Computed values

* RbFeF₃ [#15]: HSE06 decrease in HSE06 Eg on switching to the FM configuration 0.05 eV, Eg (HSE06, FM) 3.40 eV